Simulation summary

According to r2SCAN+rVV10, a free-standing (100) film of 6 cation layers cut from polar orthorhombic (Pca21) HfO2 (polar axis c, with 2 HF taken up on each face per 25 Å² cell) (remark: not checked against measurements) has a surface stress f_xx (x along the 5.01 Å cell edge, tensile > 0) of 0.06 N/m, an in-plane surface stress normal to the 5.01 Å lattice vector (positive = tensile) of -1.93 N/m and an absolute off-diagonal component of the surface stress tensor, with one axis along the 5.01 Å cell edge of 0.50 N/m.